Q: What does scalar-relativistic Hartree-Fock give for a neutral Ga atom interacting with a neutral Pb atom in vacuum (lowest state identified, atoms colliding head-on, vs. initial relative kinetic energy) (remark: not checked against measurements)?
A: The r$_{min}$(E = 300 eV) is 0.931 Å, the r$_{min}$(E = 1000 eV) is 0.685 Å and the r$_{min}$(E = 3000 eV) is 0.504 Å.

Task: estimate the r2SCAN+rVV10 result for Al dopant on the Hf site at the 180° (100) domain wall in orthorhombic Pca2_1 HfO$_{2}$ (defect at (0.5, 0, 0.5) of the nonpolar prototype cell, charge state -1, one per 51 Å² of a wall that preserves the tetragonal pattern and polar-layer registry) (remark: not checked against measurements; the wall slides freely from some places; the fixed cell favours places midway through a step; the wall is held partway through a step, so it depends on the defects' spacing; uncorrected for its images' field, which can attract the wall).
Answer: defect binding energy at the domain wall, where positive values favor binding 0.542 eV

Task: estimate the HSE06 at r2SCAN's lattice result for Be$_{Ga}$–Zn$_{Ga}$ in β-gallia (net charge -1, Ga site (CN = 4) + Ga site (CN = 6), symmetry C1).
Answer: ⟨d(Be–O)⟩ over 2 O neighbors of the defect Be 1.623 Å

Q: What does rev-vdW-DF2//PBE0-D3(BJ) give for the gas-phase reaction Ru(cymene)(tmm) → Ru(tmm) + cymene (cymene: p-cymene, tmm: trimethylenemethane) (remark: not checked against measurements)?
A: The reaction enthalpy at 298 K is 310.3 kJ/mol.

Task: estimate the RPBE ΔSCF on r2SCAN+rVV10 geometries result for a surface Ru atom (bonded to 6 Al and 4 Ru, and to P of the adsorbate; 0.1 Å above the adsorbate-free surface's top heavy atom) beside intact adsorbed PH3 on clean (110) surface of RuAl (adsorbate coverage of 1.00 per nm²) (remark: its lab check passed, but had no case like this; at best metastable, as a reacted form is lower).
Answer: Ru 3d5/2 core-level shift with respect to the substrate line 0.26 eV

Q: What does RPBE//rev-vdW-DF2 give for CNH adsorbed on the Cu(111) surface (remark: the same calculation in rev-vdW-DF2 missed its lab check)?
A: The formation energy w.r.t. CH$_{4}$(g) + NH$_{3}$(g) + H$_{2}$(g) is 3.20 eV.

Q: What does DFT (r2SCAN) give for an O atom (bonded to 4 In; 2.68 Å from the defect) at an O vacancy (charge 0; the missing O was bonded to 3 In and 1 Zn; nearest metals In at 1.5 Å, Zn at 1.8 Å, In at 2.3 Å, In at 2.9 Å and Zn at 3.3 Å) in amorphous In-Ga-Zn-O (In:Ga:Zn = 5:1:6) (remark: such values missed their lab check; a learned potential made the glass)?
A: The ¹⁷O quadrupole coupling C_Q (eQV_zz/h) is 2.41 MHz and the η$_{Q}$ is 0.17.

Q: What does transition-state theory on optB88-vdW//r2SCAN+rVV10 give for the reaction aniline → NHPh* + H* (by N-H scission, opening one of the surface's Si-O bonds) on amorphous SiO$_{2}$ bearing 4.1 fluorine atoms per square nanometer (at a gas pressure of 10 Pa, in a 1.45 nm² simulation cell) (remark: r2SCAN+rVV10 missed its lab check on sticking probabilities; one patch of a glass that a learned potential made; the product can fall back, so it assumes a further step that takes 1 s; the slab has a lower form; with estimated vibrations)?
A: The log10 of the net turnover frequency in s⁻¹ at 150 °C, neglecting competing reactions is -9.1, the log10 of the net turnover frequency in s⁻¹ at 250 °C, neglecting competing reactions is -10.0, the log10 of the net turnover frequency in s⁻¹ at 350 °C, neglecting competing reactions is -10.7 and the log10 of the net turnover frequency in s⁻¹ at 450 °C, neglecting competing reactions is -11.2.

Q: What does HSE06 on r2SCAN geometries give for an O atom (bonded to 2 Ga and 1 Zn; 3.80 Å from the defect) at an O vacancy (charge 0; the missing O was bonded to 3 Ga; nearest metals Ga at 1.4 Å, Ga at 1.6 Å, Ga at 2.3 Å, Ga at 3.4 Å and Zn at 3.4 Å) in non-crystalline Ga-Zn oxide of metal composition Ga:Zn = 2:1 (remark: such values missed their lab check; a learned potential made the glass)?
A: The ¹⁷O quadrupole coupling C_Q (eQV_zz/h) is 5.31 MHz.

Q: What does DFT (LDA) give for Hf$_{0.5}$Zr$_{0.5}$O$_{2}$ in the tetragonal P42/nmc structure with Gd replacing 6.25% of the cations, charge-balanced by vacancies on 1.56% of the O sites (in-plane cell vectors of the polar phase's (001) plane scaled by 0% biaxial strain, own orientation of lowest energy, one special quasi-random Hf$_{15}$Zr$_{15}$Gd$_{2}$O$_{63}$ cell) (remark: the same calculation in r2SCAN+rVV10 missed its lab check)?
A: The energy difference from the polar Pca2_1 film, E − E$_{film}$(Pca2_1) is 17.4 meV per formula unit.

Q: What does DLPNO-CCSD(T)/CBS//B3LYP-D4 plus ωB97M-V/SMD solvation give for the aqueous cleavage of the Si-Si bond of Si(NH2)3-SiH3 (a cluster model of silicon-rich nitride) by HF (3 extra explicit H2O, [etchant] = 1 M, associative pathway) (remark: this method missed its lab check)?
A: The Gibbs free energy of the third intermediate (adduct) relative to the separated reactants at 25 °C is -52.2 kJ/mol, the G(TS4) − G(separated reactants) for Si–F bond formation at 25 °C is -5.2 kJ/mol, the G$_{rel}$ of the 4th intermediate (adduct, 25 °C, separated reactants as reference) is -47.9 kJ/mol, the Gibbs energy of the fifth transition state relative to the separated reactants (Si-Si breaks, 25 °C) is -6.9 kJ/mol, the Gibbs energy of the fifth intermediate relative to the separated reactants (with the bond broken and a new group on the center, 25 °C) is -56.1 kJ/mol and the Gibbs energy of the sixth transition state relative to the separated reactants (H transfer, 25 °C) is -47.7 kJ/mol.

Task: estimate the rev-vdW-DF2//r2SCAN+rVV10 result for the reaction [C4H3N]H* + HfCl4 → [C4H3N]HfCl3* + HCl at a full inhibitor layer of pyrrole (bound by pyrrole → C4H4N* + ½ H2; 4.7 per nm²) on bare W(110) (1.48 nm² cell) (remark: not checked against measurements).
Answer: apparent activation energy relative to the separated reactants 0.66 eV, energy barrier with respect to the adsorbed state 1.22 eV and ΔE$_{rxn}$ (separated reactants → separated products) 0.71 eV

Q: What does r2SCAN+rVV10 give for a Pca2_1 Hf$_{0.5}$Zr$_{0.5}$O$_{2}$ (101) slab in vacuum (8 cation layers) (c-axis polarization, Hf and Zr occupying alternate planes, 1×2 lateral cell, adsorbed OH⁻ on the positive face and H⁺ on the negative face, each at a coverage of 1 per 74 Å²) (remark: not checked against measurements; sensitive to the arrangement of H; the k-mesh can miss a band edge)?
A: The χ (bulk CBM, P⁺ surface) is 1.68 eV and the E$_{ea}$ relative to the bulk conduction-band edge (negatively polarised face) is 2.37 eV.

Q: What does HSE06-D3//r2SCAN+rVV10 give for CF3COOH adsorbed on amorphous HfO2 with 6.7 OH per nm² (coverage 0.84 per nm², reacted: split into C2O2F3 (on Hf) and H (on O), 1 O-H bond opened) (remark: not checked against measurements; one small patch, and a learned potential made the glass; other products may be lower)?
A: The reactive adsorption energy from the gas (negative if exothermic) is -1.70 eV.

Q: What does HISS give for the point defect Cl$_{C}$ in 4H-silicon carbide in P6$_{3}$mc, no. 186 (at the h site of C, total magnetic moment 1 μ_B for q = 0 and 0 μ_B for q = -1) (remark: such values missed their lab check)?
A: The vertical optical ionization energy, electron to the conduction band, initial charge state -1 is 1.11 eV and the vertical emission energy for radiative hole capture at charge state -1 is 2.57 eV.

Task: estimate the r2SCAN+rVV10 result for the reaction O-H* + SiCl4 → O-SiCl3* + HCl (first ligand exchange) on hydroxylated anatase TiO2(001), with 4.7 terminal OH per nm² (1.28 nm² cell) (remark: this method missed its lab check on barriers; a lower path may exist; a more strongly bound state lies off this path; the saddle covers only part of the step).
Answer: activation energy with respect to the adsorbed reactant 0.70 eV and E$_{a}$,overall incl. desorption (largest energy increase from any state to a later one) 0.70 eV